Calculated properties

gaseous NbH5, name: niobium pentahydride by ωB97M-V//ωB97X-D3(BJ) (remark: not checked against measurements) → vertical IE 11.17 eV, IE_ad (rearranged cation structure) 7.71 eV, electron affinity at the fixed neutral geometry 1.43 eV, adiabatic electron affinity (AEA) 1.75 eV, vertical detachment energy of the anion 1.95 eV
gaseous AlH(NH3), name: amminehydridoaluminium by ωB97M-V//ωB97X-D3(BJ) (remark: not checked against measurements) → vertical IE 6.85 eV, adiabatic ionization potential 6.59 eV
gaseous InCl(NEtMe), name: chloro(ethylmethylamido)indium by B2GP-PLYP-D3(BJ)//ωB97X-D3(BJ) (remark: not checked against measurements) → vertical IE 8.44 eV, electron affinity at the fixed neutral geometry 1.42 eV, adiabatic electron affinity (AEA) 2.49 eV, vertical detachment energy of the anion 3.07 eV
gaseous Rh(CO)(PH3), name: carbonyl(phosphine)rhodium by PBE0-D3(BJ)//ωB97X-D3(BJ) (remark: not checked against measurements) → vertical IE 7.21 eV, electron affinity at the fixed neutral geometry 0.92 eV, adiabatic electron affinity (AEA) 1.34 eV, vertical detachment energy of the anion 1.70 eV